We ran r²SCAN on trigonal AcPdTeO6 [P-31c] and found that its mean Bader effective charge QB of Pd is 1.30 e, its mean Bader effective charge QB of Ac is 2.44 e, its mean Bader effective charge QB of Te is 3.40 e and its mean Bader effective charge QB of O is -1.19 e. We ran r²SCAN on orthorhombic Cu6GaGe [Pmm2] and found that its mean Bader effective charge QB of Cu is -0.02 e, its mean Bader effective charge QB of Ga is 0.22 e and its mean Bader effective charge QB of Ge is -0.09 e. We ran r2SCAN+rVV10 on monoclinic C15H20BrNO3 [P21] and found that its mean Bader effective charge QB of C is 0.27 e, its mean Bader effective charge QB of H is 0.04 e, its mean Bader effective charge QB of O is -1.16 e, its mean Bader effective charge QB of N is -1.26 e and its mean Bader effective charge QB of Br is -0.08 e. When monoclinic Sr2Au2Al [C2/m] is calculated with r²SCAN, the mean Bader effective charge QB of Sr is 1.34 e, the mean Bader effective charge QB of Au is -1.93 e and the mean Bader effective charge QB of Al is 1.18 e. When hexagonal HfFe6P4 [P-6m2] is calculated with r²SCAN, the mean Bader effective charge QB of Hf is 1.79 e, the mean Bader effective charge QB of Fe is 0.31 e and the mean Bader effective charge QB of P is -0.91 e. When LaFe2SiC [Cmcm] is calculated with r²SCAN, the mean Bader effective charge QB of La is 1.61 e, the mean Bader effective charge QB of Fe is 0.25 e, the mean Bader effective charge QB of Si is -0.70 e and the mean Bader effective charge QB of C is -1.41 e. When Ta2NiSe7 [C2/m] is calculated with r2SCAN+rVV10, the mean Bader effective charge QB of Ni is 0.37 e, the mean Bader effective charge QB of Ta is 1.84 e and the mean Bader effective charge QB of Se is -0.58 e. We ran r2SCAN+rVV10 on Tl3Pu3HfS8 [R-3m] and found that its mean Bader effective charge QB of Tl is 0.63 e, its mean Bader effective charge QB of Pu is 1.80 e, its mean Bader effective charge QB of Hf is 2.24 e and its mean Bader effective charge QB of S is -1.19 e. When NbO2 [C2] is calculated with r²SCAN, the mean Bader effective charge QB of Nb is 2.42 e and the mean Bader effective charge QB of O is -1.21 e. We ran r²SCAN on La2CuSi [Amm2] and found that its mean Bader effective charge QB of La is 1.20 e, its mean Bader effective charge QB of Cu is -0.98 e and its mean Bader effective charge QB of Si is -1.42 e. When orthorhombic Rb2LiGaBi2 [Ibam] is calculated with r2SCAN+rVV10, the mean Bader effective charge QB of Rb is 0.71 e, the mean Bader effective charge QB of Li is 0.87 e, the mean Bader effective charge QB of Ga is 0.21 e and the mean Bader effective charge QB of Bi is -1.25 e. We ran r²SCAN on monoclinic Y2CuAuSn2 [Pm] and found that its mean Bader effective charge QB of Y is 1.71 e, its mean Bader effective charge QB of Cu is -0.85 e, its mean Bader effective charge QB of Au is -1.55 e and its mean Bader effective charge QB of Sn is -0.51 e. When Sc3AgN [I4/mcm] is calculated with r²SCAN, the mean Bader effective charge QB of Sc is 1.53 e, the mean Bader effective charge QB of Ag is -2.56 e and the mean Bader effective charge QB of N is -2.04 e. We ran r2SCAN+rVV10 on rock-salt MnTe [Fm-3m] and found that its mean Bader effective charge QB of Mn is 1.02 e and its mean Bader effective charge QB of Te is -1.02 e. We ran r2SCAN+U+rVV10 on monoclinic KTl2CrCl6 [P21/c] and found that its mean Bader effective charge QB of K is 0.85 e, its mean Bader effective charge QB of Tl is 0.77 e, its mean Bader effective charge QB of Cr is 1.68 e and its mean Bader effective charge QB of Cl is -0.68 e. We ran r²SCAN on tetragonal Fe5Ga2Si [I4/mmm] and found that its mean Bader effective charge QB of Fe is 0.12 e, its mean Bader effective charge QB of Ga is -0.11 e and its mean Bader effective charge QB of Si is -0.36 e. We ran r²SCAN on La2FeAuN [P4/mmm] and found that its mean Bader effective charge QB of La is 1.51 e, its mean Bader effective charge QB of Fe is 0.20 e, its mean Bader effective charge QB of Au is -1.55 e and its mean Bader effective charge QB of N is -1.67 e. We ran r2SCAN+U on CoV5O12 [P1] and found that its mean Bader effective charge QB of Co is 1.51 e, its mean Bader effective charge QB of V is 2.21 e and its mean Bader effective charge QB of O is -1.05 e. We ran r²SCAN on monoclinic Sc3IrSi3 [C2/m] and found that its mean Bader effective charge QB of Sc is 1.52 e, its mean Bader effective charge QB of Ir is -2.12 e and its mean Bader effective charge QB of Si is -0.82 e. We ran r²SCAN on tetragonal Au2Be [I4/mmm] and found that its mean Bader effective charge QB of Au is -0.79 e and its mean Bader effective charge QB of Be is 1.59 e. When tetragonal Y3ZrIn4 [P4/mmm] is calculated with r²SCAN, the mean Bader effective charge QB of Y is 1.40 e, the mean Bader effective charge QB of Zr is 0.89 e and the mean Bader effective charge QB of In is -1.27 e. We ran r²SCAN on tetragonal LaPdGaGe2 [I-4m2] and found that its mean Bader effective charge QB of La is 1.53 e, its mean Bader effective charge QB of Pd is -0.69 e, its mean Bader effective charge QB of Ga is 0.09 e and its mean Bader effective charge QB of Ge is -0.46 e. We ran r2SCAN+U on ScGeMoO6 [P42nm] and found that its mean Bader effective charge QB of Sc is 2.14 e, its mean Bader effective charge QB of Ge is 2.56 e, its mean Bader effective charge QB of Mo is 2.70 e and its mean Bader effective charge QB of O is -1.23 e. When RbMgNpBr6 [P-31c] is calculated with r2SCAN+U, the mean Bader effective charge QB of Rb is 0.88 e, the mean Bader effective charge QB of Mg is 1.72 e, the mean Bader effective charge QB of Np is 2.01 e and the mean Bader effective charge QB of Br is -0.77 e. We ran r²SCAN on orthorhombic PdPt [Pmmn] and found that its mean Bader effective charge QB of Pd is 0.09 e and its mean Bader effective charge QB of Pt is -0.09 e. We ran r²SCAN on orthorhombic Sr2Pt3Si5 [Ibam] and found that its mean Bader effective charge QB of Sr is 1.37 e, its mean Bader effective charge QB of Pt is -1.56 e and its mean Bader effective charge QB of Si is 0.39 e. When monoclinic MnBr2·2H2O [C2/m] is calculated with r2SCAN+U+rVV10, the mean Bader effective charge QB of Mn is 1.47 e, the mean Bader effective charge QB of O is -1.26 e, the mean Bader effective charge QB of H is 0.62 e and the mean Bader effective charge QB of Br is -0.71 e. We ran r2SCAN+rVV10 on triclinic C12H12CdCl2N2O2 [P-1] and found that its mean Bader effective charge QB of N is -1.24 e, its mean Bader effective charge QB of H is 0.07 e, its mean Bader effective charge QB of Cd is 1.25 e, its mean Bader effective charge QB of C is 0.33 e, its mean Bader effective charge QB of O is -1.12 e and its mean Bader effective charge QB of Cl is -0.67 e. We ran r²SCAN on tetragonal AlRhO4 [I41md] and found that its mean Bader effective charge QB of Al is 2.59 e, its mean Bader effective charge QB of Rh is 1.84 e and its mean Bader effective charge QB of O is -1.11 e. When rhombohedral K2SiTe3O12 [R-3m] is calculated with r²SCAN, the mean Bader effective charge QB of K is 0.91 e, the mean Bader effective charge QB of Si is 3.36 e, the mean Bader effective charge QB of Te is 3.51 e and the mean Bader effective charge QB of O is -1.31 e. When tetragonal Fe3Co5 [I4mm] is calculated with r²SCAN, the mean Bader effective charge QB of Fe is 0.18 e and the mean Bader effective charge QB of Co is -0.11 e. When orthorhombic Ho5Bi3 [Pnma] is calculated with r2SCAN+rVV10, the mean Bader effective charge QB of Ho is 1.11 e and the mean Bader effective charge QB of Bi is -1.86 e.